C24H24N10O8Zn in P-1 / r²SCAN+rVV10 / electric field gradient Vzz at Zn: 6.57 ×10²¹ V/m² / electric field gradient asymmetry η at the zinc nucleus: 0.57 / abs(CQ) for Zn: 19.4 MHz / position of the highest-frequency peak in the zinc NQR spectrum: 5.51 MHz
C8H16Br2S2Se in C2/c, no. 15 / r²SCAN+rVV10 / electric field gradient Vzz at Se: -93.9 ×10²¹ V/m² / electric field gradient asymmetry η at the selenium nucleus: 0.08 / electric field gradient Vzz at S: -14.5 ×10²¹ V/m² / electric field gradient asymmetry η at the sulfur nucleus: 0.88 / abs(CQ) for S: 24.3 MHz / position of the highest-frequency peak in the sulfur NQR spectrum: 13.6 MHz
ScNaRbF5 in C2/c, no. 15 / r2SCAN / electric field gradient Vzz at Rb: 5.39 ×10²¹ V/m² / electric field gradient asymmetry η at the rubidium nucleus: 0.81 / abs(CQ) for Rb: 17.4 MHz / position of the highest-frequency peak in the rubidium NQR spectrum: 9.60 MHz / electric field gradient Vzz at Na: 1.06 ×10²¹ V/m² / electric field gradient asymmetry η at the sodium nucleus: 0.10
W6AgTe6 in C2/m, no. 12 / r²SCAN+rVV10 / electric field gradient Vzz at Ag: -5.50 ×10²¹ V/m² / electric field gradient asymmetry η at the silver nucleus: 0.01
In2CaO4 in Pnma, no. 62 / r2SCAN / electric field gradient Vzz at Ca: 0.97 ×10²¹ V/m² / electric field gradient asymmetry η at the calcium nucleus: 0.47 / abs(CQ) for Ca: 0.961 MHz / position of the highest-frequency peak in the calcium NQR spectrum: 0.201 MHz
Pd2LaSb2 in P4/nmm, no. 129 / r2SCAN / electric field gradient Vzz at La: 0.80 ×10²¹ V/m² / electric field gradient asymmetry η at the lanthanum nucleus: 0.00 / abs(CQ) for La: 3.97 MHz / position of the highest-frequency peak in the lanthanum NQR spectrum: 0.851 MHz
VTiCuS4 in Pmma, no. 51 / r2SCAN / electric field gradient Vzz at V: -1.20 ×10²¹ V/m² / electric field gradient asymmetry η at the vanadium nucleus: 0.60 / abs(CQ) for V: 1.51 MHz / position of the highest-frequency peak in the vanadium NQR spectrum: 0.310 MHz
SnSc4C2Te in P-6m2, no. 187 / r2SCAN / electric field gradient Vzz at Sn: -37.0 ×10²¹ V/m² / electric field gradient asymmetry η at the tin nucleus: 0.00 / electric field gradient Vzz at C: 0.39 ×10²¹ V/m² / electric field gradient asymmetry η at the carbon nucleus: 0.00 / electric field gradient Vzz at Te: 1.23 ×10²¹ V/m² / electric field gradient asymmetry η at the tellurium nucleus: 0.00
Fe4Zr3Hf in P4/mmm, no. 123 / r2SCAN / electric field gradient Vzz at Hf: 4.93 ×10²¹ V/m² / electric field gradient asymmetry η at the hafnium nucleus: 0.00 / abs(CQ) for Hf: 402 MHz / position of the highest-frequency peak in the hafnium NQR spectrum: 86.1 MHz
Zn3AgBa2Ge4 in P-4m2, no. 115 / r2SCAN / electric field gradient Vzz at Ba: 2.62 ×10²¹ V/m² / electric field gradient asymmetry η at the barium nucleus: 0.96 / abs(CQ) for Ba: 15.0 MHz / position of the highest-frequency peak in the barium NQR spectrum: 8.55 MHz / electric field gradient Vzz at Ag: -1.31 ×10²¹ V/m² / electric field gradient asymmetry η at the silver nucleus: 0.00
YMg4Pd in Pmma / r2SCAN / electric field gradient Vzz at Y: 4.76 ×10²¹ V/m² / electric field gradient asymmetry η at the yttrium nucleus: 0.13 / electric field gradient Vzz at Pd: -3.72 ×10²¹ V/m² / electric field gradient asymmetry η at the palladium nucleus: 0.70 / abs(CQ) for Pd: 59.3 MHz / position of the highest-frequency peak in the palladium NQR spectrum: 16.5 MHz
PtIrZr4 in P4/mcc, no. 124 / r2SCAN / electric field gradient Vzz at Zr: 9.32 ×10²¹ V/m² / electric field gradient asymmetry η at the zirconium nucleus: 0.69 / abs(CQ) for Zr: 39.6 MHz / position of the highest-frequency peak in the zirconium NQR spectrum: 11.0 MHz